PBE0-D3(BJ)//ωB97X-D3(BJ) predicts that the gas-phase protolysis Ga(C2H5)2(NH2) + NH3 → Ga(C2H5)(NH2)2 + C2H6 (remark: the same calculation in ωB97M-V missed its lab check on activation energies) has an activation enthalpy at 298 K (from separated reactants, singlet path) of 77.5 kJ/mol.
r²SCAN-D4//ωB97X-D3(BJ) predicts that the gas-phase protolysis Sn(NH2)Cl3 + NH3 → Sn(NH2)2Cl2 + HCl (remark: the same calculation in ωB97M-V missed its lab check on activation energies; the saddle lies below the separated products) has an activation enthalpy at 298 K (from separated reactants, singlet path) of 27.9 kJ/mol.
PW6B95-D3(BJ)//ωB97X-D3(BJ) predicts that the gas-phase ligand-exchange reaction NbBr5 + SiH2I2 → NbBr4I + SiH2BrI (remark: not checked against measurements) has an activation enthalpy at 298 K (from separated reactants, singlet path) of 47.1 kJ/mol.
PBE0-D3(BJ)//ωB97X-D3(BJ) predicts that the gas-phase ligand-exchange reaction AlH(CH3)Cl + SiH4 → AlH2Cl + SiH3CH3 (remark: not checked against measurements) has an activation enthalpy at 298 K (from separated reactants, singlet path) of 84.6 kJ/mol.